| crystal | symmetry | functional | result |
|---|---|---|---|
| CaYO2(O2) | Cm | DFT-r2SCAN | electric field gradient V_zz at Ca 2.89 ×10²¹ V/m²; Ca-site field-gradient asymmetry parameter 0.40; Ca NQCC (absolute value) 2.85 MHz; highest-frequency Ca NQR line 0.601 MHz; electric field gradient V_zz at Y -3.75 ×10²¹ V/m²; Y-site field-gradient asymmetry parameter 0.29 |
| trigonal CsK2At3 | P-3m1 | r2SCAN+rVV10 | electric field gradient V_zz at Cs -3.25 ×10²¹ V/m²; Cs-site field-gradient asymmetry parameter 0.00; Cs NQCC (absolute value) 0.269 MHz; highest-frequency Cs NQR line 0.058 MHz; electric field gradient V_zz at K 0.22 ×10²¹ V/m²; K-site field-gradient asymmetry parameter 0.00 |
| cubic CuZr4S8 | F-43m | DFT-r2SCAN | electric field gradient V_zz at Cu 0.00 ×10²¹ V/m²; electric field gradient V_zz at Zr 1.57 ×10²¹ V/m²; Zr-site field-gradient asymmetry parameter 0.00; Zr NQCC (absolute value) 6.69 MHz; highest-frequency Zr NQR line 2.01 MHz |
| tetragonal CaMg4Sn5 | P4/mmm | DFT-r2SCAN | electric field gradient V_zz at Ca -0.65 ×10²¹ V/m²; Ca-site field-gradient asymmetry parameter 0.00; Ca NQCC (absolute value) 0.639 MHz; highest-frequency Ca NQR line 0.137 MHz |
| tetragonal FeNi2Pd9 | P4/mmm | DFT-r2SCAN | electric field gradient V_zz at Fe -0.70 ×10²¹ V/m²; Fe-site field-gradient asymmetry parameter 0.00; electric field gradient V_zz at Ni -2.26 ×10²¹ V/m²; Ni-site field-gradient asymmetry parameter 0.00; Ni NQCC (absolute value) 8.87 MHz; highest-frequency Ni NQR line 4.43 MHz |
| hexagonal Nb4InB2S | P-6m2 | DFT-r2SCAN | electric field gradient V_zz at In -22.1 ×10²¹ V/m²; In-site field-gradient asymmetry parameter 0.00; In NQCC (absolute value) 412 MHz; highest-frequency In NQR line 68.6 MHz; electric field gradient V_zz at B 0.11 ×10²¹ V/m²; B-site field-gradient asymmetry parameter 0.00 |
| tetragonal GdZnSbO | P4/nmm | DFT-r2SCAN | electric field gradient V_zz at O -0.119 ×10²¹ V/m²; O-site field-gradient asymmetry parameter 0.00; O NQCC (absolute value) 0.074 MHz; highest-frequency O NQR line 0.022 MHz |
| tetragonal BaCuZnGe2 | I-4m2 | DFT-r2SCAN | electric field gradient V_zz at Ba 3.07 ×10²¹ V/m²; Ba-site field-gradient asymmetry parameter 0.00; Ba NQCC (absolute value) 17.5 MHz; highest-frequency Ba NQR line 8.76 MHz; electric field gradient V_zz at Cu -0.99 ×10²¹ V/m²; Cu-site field-gradient asymmetry parameter 0.00 |
| Co3SnO8 | P63mc | r2SCAN+U | electric field gradient V_zz at Co -18.5 ×10²¹ V/m²; Co-site field-gradient asymmetry parameter 0.01; Co NQCC (absolute value) 188 MHz; highest-frequency Co NQR line 40.3 MHz; electric field gradient V_zz at Sn -7.03 ×10²¹ V/m²; Sn-site field-gradient asymmetry parameter 0.00 |
| orthorhombic BaZnSi | Pmmm | DFT-r2SCAN | electric field gradient V_zz at Zn 9.42 ×10²¹ V/m²; Zn-site field-gradient asymmetry parameter 0.05; Zn NQCC (absolute value) 27.8 MHz; highest-frequency Zn NQR line 8.33 MHz; electric field gradient V_zz at Si 1.50 ×10²¹ V/m²; Si-site field-gradient asymmetry parameter 0.24 |
| D023-vanadium trialuminide | - | DFT-r2SCAN | electric field gradient V_zz at V -2.03 ×10²¹ V/m²; V-site field-gradient asymmetry parameter 0.00; V NQCC (absolute value) 2.55 MHz; highest-frequency V NQR line 0.547 MHz |
| monoclinic Gd4Te3Se4 | C2/m | r2SCAN+rVV10 | electric field gradient V_zz at Gd 4.93 ×10²¹ V/m²; Gd-site field-gradient asymmetry parameter 0.23; Gd NQCC (absolute value) 151 MHz; highest-frequency Gd NQR line 76.3 MHz |